Calculated properties

## molybdenum (space group Im3̄m, no. 229), carbon interstitial defect (Cᵢ), under 1 bar each of CH4 and H2, if no compound forms
PBEsol on rescaled r2SCAN geometries results
remark: the same calculation in r2SCAN missed its lab check on heats of solution
log10 of the carbon solubility (atoms per host atom) at 100 °C: -24.7
log10 of the carbon solubility (atoms per host atom) at 400 °C: -11.2
log10 of the carbon solubility (atoms per host atom) at 800 °C: -4.7

## cobalt monosilicide (space group P2₁3, no. 198), carbon interstitial defect (Cᵢ), under 1 bar each of CH4 and H2, if no compound forms
DFT (r2SCAN) results
remark: not checked against measurements
log10 of the carbon solubility (atoms per host atom) at 100 °C: -67.3
log10 of the carbon solubility (atoms per host atom) at 400 °C: -35.0
log10 of the carbon solubility (atoms per host atom) at 800 °C: -19.7

## tungsten (space group Im3̄m, no. 229), C trapped at a vacancy, vacancies in equilibrium, under 1 bar each of CH4 and H2, if no compound forms
PBEsol on rescaled r2SCAN geometries results
remark: not checked against measurements
log10 of the carbon solubility (atoms per host atom) at 100 °C: -49.9
log10 of the carbon solubility (atoms per host atom) at 400 °C: -25.0
log10 of the carbon solubility (atoms per host atom) at 800 °C: -13.2

## PtAl2 (space group Fm-3m), interstitial C, under 1 bar each of CH4 and H2, if no compound forms
RPBE on rescaled r2SCAN geometries results
remark: not checked against measurements; a lower, broken-up form of the interstitial isn't counted
log10 of the carbon solubility (atoms per host atom) at 100 °C: -44.0
log10 of the carbon solubility (atoms per host atom) at 400 °C: -22.0
log10 of the carbon solubility (atoms per host atom) at 800 °C: -11.5

## trinickel aluminide (space group Pm3̄m, no. 221), carbon interstitial defect (Cᵢ), under 1 bar each of CH4 and H2, if no compound forms
DFT (r2SCAN) results
remark: not checked against measurements; run without spin, though r2SCAN would give the crystal moments; beyond the dilute limit, so only a formal value
log10 of the carbon solubility (atoms per host atom) at 400 °C: 0.1
log10 of the carbon solubility (atoms per host atom) at 800 °C: 1.9

## iridium monosilicide (space group Pnma, no. 62), carbon interstitial defect (Cᵢ), under 1 bar each of CH4 and H2, if no compound forms
DFT (r2SCAN) results
remark: not checked against measurements
log10 of the carbon solubility (atoms per host atom) at 100 °C: -41.9
log10 of the carbon solubility (atoms per host atom) at 400 °C: -21.0
log10 of the carbon solubility (atoms per host atom) at 800 °C: -11.1

## copper dialuminide (space group I4/mcm, no. 140), carbon interstitial defect (Cᵢ), under 1 bar each of CH4 and H2, if no compound forms
PBEsol on rescaled r2SCAN geometries results
remark: not checked against measurements
log10 of the carbon solubility (atoms per host atom) at 100 °C: -25.9
log10 of the carbon solubility (atoms per host atom) at 400 °C: -12.3
log10 of the carbon solubility (atoms per host atom) at 800 °C: -5.7